First-principles data

Crystal & System & Theory & Remark & Result \\
\hline
bare TiO$_{2}$(110) in the rutile structure & ordered monolayer of the thiol C2H6S (R-SH → RS* + H*, R = ethyl, H* on a surface anion), 2.61 molecules per nm², 1 per cell & r2SCAN+rVV10 on rev-vdW-DF2 geometries & this kind of calculation missed its lab check; sensitive to the slab's thickness; such changes were mostly too negative; protons moved, so the layer isn't quite the equation's product & change in work function on coating (the step in the vacuum level, with no band bending) -1.48 eV \\
adsorbate-free AlN(10$\bar{1}$0) & ordered monolayer of the carboxylic acid C7HF5O2 (R-COOH → RCOO* + H*, R = pentafluorophenyl, H* on a surface anion), 4.32 molecules per nm², 2 per cell & rev-vdW-DF2 & this kind of calculation missed its lab check; such changes were mostly too negative & change in work function on coating (the step in the vacuum level, with no band bending) 0.37 eV \\
clean Au(111) & ordered monolayer of the alcohol C18H38O (R-OH → RO* + ½ H2, R = octadecyl), 4.58 molecules per nm², 1 per cell & r2SCAN+rVV10 on rev-vdW-DF2 geometries & this kind of calculation missed its lab check; such changes were mostly too negative; without the herringbone reconstruction & change in work function on coating -0.79 eV \\
clean Rh(111) & ordered monolayer of the alcohol C12H26O (R-OH → RO* + ½ H2, R = dodecyl), 5.36 molecules per nm², 1 per cell & optB88-vdW on rev-vdW-DF2 geometries & this kind of calculation missed its lab check; such changes were mostly too negative; noisy by about 0.05 eV & change in work function on coating -1.62 eV \\